Computed values

GaSc3N4 (Pmm2), at 2 GPa / DFT-PBE / calculated band gap 1.10 eV